Calculated properties

Crystal, Space group, Theory, Remark, Magnetic moment [μB/atom]
YThP2, P4/nmm, r2SCAN, -, 0.00
LiMgHg5, P4/mmm, PBEsol, -, 0.00
wolframite indium tantalate, -, HSE06, -, 0.00
Th3PdBe2Al3, P-62m, r2SCAN, -, 0.00
Ir2TaAl, I4/mmm, PBEsol, -, 0.00
YZrAu2, Fm-3m, PBEsol, -, 0.00
CeRuGeSi, Cmcm, r2SCAN, -, 0.00
BaCd5, P6/mmm, PBEsol, -, 0.00
tetragonal perovskite rubidium cadmium fluoride, -, r2SCAN, -, 0.00
TlSb2O3I, R3, r²SCAN+rVV10, -, 0.00
ZnPO3I, P2_1, r²SCAN+rVV10, -, 0.00
CsScGeCl6, F-43m, r²SCAN+rVV10, -, 0.00
CaMg2Pt, Pnma, PBEsol, -, 0.00
Hg3Nb3O9Se, I-42d, r2SCAN, -, 0.00
NbV2Sn, P4_2/mmc, r²SCAN+rVV10, -, 0.00
Cr2UO6, P-31m, r²SCAN+U, -, 0.00
KCrSbO6, P2_1/m, r2SCAN, -, 0.00
InGeTe3, P-31m, r²SCAN+rVV10, -, 0.00
natrite (sodium carbonate), -, HSE06+D3, -, 0.00
Ba2AgCuO4, I4/mmm, r2SCAN, -, 0.00
LiScIn2Cl6, Fm-3m, r²SCAN+rVV10, -, 0.00
BaHg2Tl7, P4/mmm, r²SCAN+rVV10, -, 0.00
TaVO5, P4/n, r2SCAN, -, 0.00
HfNb2C3, P-3m1, PBEsol, -, 0.00
cesium tetrafluoroarsenate(III), Cc, r2SCAN, -, 0.00
BaInGeH, P3m1, r2SCAN, -, 0.00
Li2Mg6Si3, Immm, r2SCAN, -, 0.00
NaMn2O4, P2/m, r²SCAN+U, the magnetic order is undecided, 1.00
AgTmGe2S4, Pm, r²SCAN+rVV10, 4f moments left out, 0.00
LiMg3, Fm-3m, PBEsol, -, 0.00
CaSb2Br2, R-3m, rev-vdW-DF2, -, 0.00
ZrNi2Zn, P6_3/mmc, PBEsol, -, 0.00